CdHgSSe (P3m1), (11-20) surface, 6.3 Å film / GGA-PBEsol / surface energy σ: 0.3 J m⁻²
(11-20)-oriented LiN3 surface (#166), 4.9-Å-thick slab / MACE-MPA-0 (machine-learned potential) / surface energy σ: 0.3 J m⁻²
(100)-oriented Cs2VCl4Br2 surface (#139), 11.0-Å-thick slab / GGA-PBEsol / surface energy σ: 0.1 J m⁻²
(001)-oriented Y2PtSi surface (#11), 7.3-Å-thick slab / r²SCAN+SOC (remark: doubtful: it includes the strain energy of another functional's geometry) / surface energy σ: 1.3 J m⁻²
(010)-oriented Sc3Hf2ZrN6 surface (#12), 14.3-Å-thick slab / HSE (remark: doubtful: it includes the strain energy of another functional's geometry) / surface energy σ: 3.1 J m⁻²
(11-20)-oriented Ti3TaGa2C2 surface (#156), 7.6-Å-thick slab / r²SCAN / surface energy σ: 2.6 J m⁻²
(11-20)-oriented Sr2NiCu surface (#160), 4.2-Å-thick slab / GGA-PBEsol / surface energy σ: 0.7 J m⁻²
(110)-oriented Ti5Mn4Co surface (#123), 4.2-Å-thick slab / GGA-PBEsol / surface energy σ: 2.5 J m⁻²
(11-20)-oriented FeCo3Pd2 surface (#156), 7.8-Å-thick slab / GGA-PBEsol / surface energy σ: 2.2 J m⁻²
(110)-oriented Ni4Si surface (#87), 3.8-Å-thick slab / GGA-PBEsol / surface energy σ: 2.8 J m⁻²
(110)-oriented Sc3CuO surface (#63), 9.4-Å-thick slab / r²SCAN / surface energy σ: 1.5 J m⁻²
(001)-oriented Ba2GeO4 surface (#139), 12.9-Å-thick slab / LDA (remark: doubtful: it includes the strain energy of another functional's geometry) / surface energy σ: 0.5 J m⁻²
(11-20)-oriented CaAu2Al surface (#166), 6.7-Å-thick slab / GGA-PBEsol / surface energy σ: 1.0 J m⁻²
(101)-oriented ordered Hf2Ge0.5Si0.5 surface (#124), 4.1-Å-thick slab / r²SCAN / surface energy σ: 2.2 J m⁻²
(100)-oriented BaAuSn3 surface (#107), 5.0-Å-thick slab / GGA-PBEsol / surface energy σ: 0.6 J m⁻²
BaV2CoO8 (P-3), (10-10) surface, 13.4 Å film / r²SCAN (remark: doubtful: the reference from which the result counts may be unsound) / surface energy σ: 0.3 J m⁻²
(001)-oriented Rb2HgGeSe4 surface (#121), 6.9-Å-thick slab / r²SCAN+D3(BJ)+SOC (remark: doubtful: it includes the strain energy of another functional's geometry) / surface energy σ: 0.7 J m⁻²
(101)-oriented ordered PbS0.5Se0.5 surface (#141), 10.7-Å-thick slab / GGA-PBEsol / surface energy σ: 0.3 J m⁻²
(100)-oriented Ag4In5 surface (#12), 15.0-Å-thick slab / GGA-PBEsol / surface energy σ: 0.7 J m⁻²
(100)-oriented V10Mo surface (#12), 15.9-Å-thick slab / r²SCAN+D3(BJ)-ATM / surface energy σ: 3.2 J m⁻²
(110)-oriented TiNi3Zn2 surface (#123), 5.8-Å-thick slab / r²SCAN / surface energy σ: 1.8 J m⁻²
(110)-oriented NbCo2Cu surface (#225), 8.2-Å-thick slab / GGA-PBEsol / surface energy σ: 2.6 J m⁻²
(010)-oriented Hf2Zr2NbN5 surface (#44), 6.8-Å-thick slab / HSE (remark: doubtful: it includes the strain energy of another functional's geometry) / surface energy σ: 1.5 J m⁻²
Mg6Sn5Bi (Immm), (001) surface, 21.7 Å film / N12 (remark: doubtful: it includes the strain energy of another functional's geometry) / surface energy σ: 0.6 J m⁻²